The reaction O-Ta(NMe2)4* + H → O-Ta(NMe2)3* + HNMe2 (ligand's removal by a hydrogen atom; following O-H* + Ta(NMe2)5 → O-Ta(NMe2)4* + HNMe2; the grafted Ta is bonded to one O of the surface) on silanol-terminated SiO2(101) in the α-cristobalite structure, α_OH = 4.9 OH/nm² (single silanols only) (periodic surface cell, 1.63 nm²) was studied in r2SCAN+rVV10, where its Bader atomic charge Q(Ta) of the reacting atom in the transition-state structure equals 2.57 e, its Bader atomic charge Q(N) of the reacting atom in the transition-state structure equals -1.02 e and its Bader atomic charge Q(H) of the reacting atom in the transition-state structure equals -0.11 e.
The reaction MoO2Cl2 → MoO2Cl* + Cl* on bare cubic TaN(100), distorted (simulation cell cross-section 1.54 nm²) was studied in r2SCAN+rVV10 (remark: a structure isn't fully relaxed; the ideal slab's distortion is peculiar to this cell; the saddle may be that of another motion), where its Bader atomic charge of the Ta atom taking part in the reaction, at the transition state equals 2.01 e, its Bader atomic charge of the N atom taking part in the reaction, at the transition state equals -1.63 e, its Bader atomic charge of the Mo atom taking part in the reaction, at the transition state equals 1.57 e and its Bader atomic charge of the Cl atom taking part in the reaction, at the transition state equals -0.69 e.
The reaction HfCp2Cl2 → Hf(C5H5)2Cl* + Cl* (HfCp2Cl2 = dichlorobis(cyclopentadienyl)hafnium) on amorphous Ta2O5 with 4.7 OH per nm² (1.27 nm² cell) was studied in r2SCAN+rVV10 (remark: one patch of a glass that a learned potential made; the slab has a lower form), where its Bader atomic charge of the Ta atom taking part in the reaction, at the transition state equals 2.98 e, its Bader atomic charge of the O atom taking part in the reaction, at the transition state equals -1.27 e, its Bader atomic charge of the Hf atom taking part in the reaction, at the transition state equals 2.30 e and its Bader atomic charge of the Cl atom taking part in the reaction, at the transition state equals -0.63 e.
The reaction O-Ta(NMe2)4* + H2O → O-Ta(NMe2)3(OH)* + HNMe2 (co-reactant's ligand exchange; following O-H* + Ta(NMe2)5 → O-Ta(NMe2)4* + HNMe2; the grafted Ta is bonded to two O of the surface) on a-InGaZnO4 surface, OH coverage 6.9 nm⁻² (periodic surface cell, 1.16 nm²) was studied in r2SCAN+rVV10 (remark: one patch of a glass that a learned potential made), where its Bader atomic charge Q(Ta) of the reacting atom in the transition-state structure equals 2.79 e, its Bader atomic charge Q(N) of the reacting atom in the transition-state structure equals -1.21 e, its Bader atomic charge Q(O) of the reacting atom in the transition-state structure equals -1.22 e and its Bader atomic charge Q(H) of the reacting atom in the transition-state structure equals 0.58 e.